According to PET-OMat-S (machine-learned potential), Na2Mn2AsSb (space group P4mm) (-0.75% biaxial strain in the (001) plane) (remark: doubtful: it relaxed to a cell whose proportions differ from the given one's by over 8%) has a strain energy of 0.404 meV per atom and a mean in-plane stress σ∥ (positive = tensile) of -0.480 GPa.
According to MACE-MPA-0 (machine-learned potential), Pt3PdGe2Si2 (space group No. 6) (+2.4% (001) biaxial strain) has a strain energy of 10.14 meV per atom and a mean in-plane stress σ∥ (positive = tensile) of 4.027 GPa.